DFT results

Calculations on the point defect Se_O in monoclinic hafnia (charge +3, spin 1/2, on the O site with 3 Hf at a mean 2.08 Å, about C1 symmetry, nucleus: Se with 2 O at 1.93 to 1.98 Å and 3 Hf at 2.55 to 2.83 Å, part of the defect and with the most spin) with PBEsol on HSE06 geometries (remark: this charge is never the stable one; the isotropic part lacks core polarization; in a test radical the isotropic part was over 25% off the all-electron value) yield an A_iso(⁷⁷Se) of 995 MHz and a ⁷⁷Se dipolar hyperfine constant T (A∥ = A_iso + 2T) of 233 MHz.

With DD-PBE0 on HSE06 geometries, we obtain for the Se_Si–Au_Si complex in silicon (charge +2, spin 1/2, about Cs symmetry, nucleus: Se with 3 Si at 2.43 Å and 1 Au at 2.71 Å, part of the defect, 4.18 Å from the atom with the most spin) (remark: the isotropic part lacks core polarization) an A_iso(⁷⁷Se) of -11.8 MHz and a ⁷⁷Se dipolar hyperfine constant T (A∥ = A_iso + 2T) of 3.18 MHz.